Computed values

formula; space group; method; permittivity at 633 nm (ε1); permittivity at 633 nm (ε2)
AuRhY2; P4/mmm; r²SCAN; -3.7; 7.1
SnIn3RhBa; Pmma; r²SCAN; -3.0; 25
NbHf5; P-62m; r²SCAN; 3.5; 29
Co7Fe; P4/mmm; r²SCAN; -9.1; 23
Pd2Ca3Sb3; Cmcm; r²SCAN; 7.3; 14
AuCuSr3; C2/m; r²SCAN; -8.2; 8.0
Al4GaAg3Ca2; P-4m2; r²SCAN; -3.0; 15
Sc4MgIr2Zn; R-3m; r²SCAN; 3.0; 12
Sn3CuNb5; P63/mcm; r²SCAN; 2.0; 20
Mg5Ag3; I4/mmm; r²SCAN; -28; 27
CaSc5Zn6; Immm; r²SCAN; 0.64; 16
orthorhombic NiTiSi; -; r²SCAN; 2.3; 24
CsCu4S3; P4/mmm; r²SCAN; 5.7; 0.54
WV2; P-3m1; r²SCAN; 2.2; 25
Ga3Pt4HfSr2; P-4m2; r²SCAN; -7.2; 13
GaAu2Mg5; Pbam; r²SCAN; -24; 21
ZrYP2; R-3m; r²SCAN; 5.8; 7.3
In3Zr2; P4/m; r²SCAN; 4.5; 21
Hf2PTe; P63/mmc; r²SCAN; -0.59; 11
Cu5Al2Si; Pbam; r²SCAN; -12; 21
PtNi2Si4; R-3m; r²SCAN; -1.1; 14
Pd3ZrSr2As4; P-4m2; r²SCAN; 4.7; 12
Bi2Pd3Se2; I213; r²SCAN; 0.32; 18
In8MgCa2; P4/mmm; r²SCAN; -24; 16